* Hf₂KO₆Sc in P4/mmm: PBE (remark: doubtful: it includes the strain energy of another functional's geometry) ΔH_f -2.88 eV per atom
* LaO₆Pb₂Ta in R3̄: MACE-MPA-0+D3(BJ) (machine-learned potential) elastic modulus C44 41.45 GPa
* HfSe₈TiZr₂ in P2/m, (100) plane strained biaxially by -0.5%: r2SCAN+D3(BJ) theoretical minimum direct energy gap 0.381 eV
* CdGe₂O₄Sn in I4mm, keeping the MgSnGe₂O₄ lattice: rev-vdW-DF2 theoretical minimum direct energy gap 0.995 eV
* AlB₃N₄ in C2/m: optB88-vdW theoretical bandgap energy 2.83 eV
* Mg₄Ni₆O₁₂Sb in P1: r2SCAN maximum atom-resolved spin moment 1.870 Bohr magnetons
* As₂Te₃, freestanding sheet: PBE average two-dimensional elastic modulus E_2D 34.90 N/m
* NiSe₂Zn in R3̄m, (0001) plane strained biaxially by -0.8%: PBE lowest optical phonon frequency at Γ (imaginary shown as negative) 68.48 cm⁻¹
* Li3CuNi3O8 in R-3m: PBE (remark: doubtful) magnetic moment per atom 0.26 μ_B/atom
* Heusler AlRu₂Ti in Fm3̄m: PBE ΔH_f -0.74 eV per atom
* MgMnF4 in Cmmm, on the lattice of MgCoF4: LAK magnetic moment per atom 0.83 μ_B/atom
* RuCoPtNi in Pmmm: r2SCAN magnetic moment per atom 1.36 μ_B/atom